First-principles data

Compound & Space group & Case & Functional & γ$_{surf}$ [J/m^2] \\
\hline
CaPdIn & Pnma & (001) surface, ending in Ca over Pd & DFT (r2SCAN) & 1.0 \\
Cu2 O5 W1 & C2/m, No. 12 & (100) facet, terminated by 2 O over Cu & DFT (r2SCAN) & 0.6 \\
B1 Fe1 & I4$_1$/amd, No. 141 & (101) facet, terminated by Fe over B and Fe & DFT (r2SCAN) & 3.0 \\
MoNiP8 & P-31c & (0001) surface, ending in half a plane of Ni over P & DFT (r2SCAN) & 1.0 \\
Ga4 Y3 Zn4 & Immm, No. 71 & (100) facet, terminated by Ga4 Y3 Zn4 over Ga4 Y3 Zn4 & DFT (r2SCAN) & 1.5 \\
K4Ru2OCl10 & I4/mmm & (103) surface, ending in half a plane of KO over 2 Cl & r2SCAN+rVV10 & 0.5 \\
kiddcreekite Cu$_6$SnWS$_8$ & - & (110) facet, terminated by half a plane of Cu$_4$S$_4$ over Cu$_2$SnWS$_4$ & DFT (r2SCAN) & 0.4 \\
B1 F1 N2 Sr2 & Pnma, No. 62 & (100) facet, terminated by Sr over F & DFT (r2SCAN) & 1.0 \\